DFT results

An In atom (neighbours O at 2.08, 2.10, 2.14, 2.22, 2.37 and 2.48 Å; nearest metal Zn at 3.13 Å; 4.07 Å from the defect) at an O vacancy (charge +1; the missing O was bonded to 2 In, 1 Ga and 1 Zn; nearest metals Ga at 1.6 Å, Zn at 2.0 Å, In at 2.1 Å, In at 2.5 Å and Zn at 3.3 Å) in a-InGaZnO4 model prepared by cooling at 3 K/ps was studied in r2SCAN (remark: not checked against measurements; a learned potential made the glass; this method's Ga and In couplings were 30 to 70% too small in two measured radicals; the isotropic part lacks core polarization; this form is never the stable one in HSE06), where its A_iso(¹¹⁵In) equals -43.6 MHz, its ¹¹⁵In hyperfine coupling tensor principal component (smallest in magnitude) equals -43.1 MHz, its ¹¹⁵In HFCC (intermediate-magnitude principal component) equals -43.4 MHz and its largest-magnitude principal value of the ¹¹⁵In hyperfine tensor equals -44.2 MHz.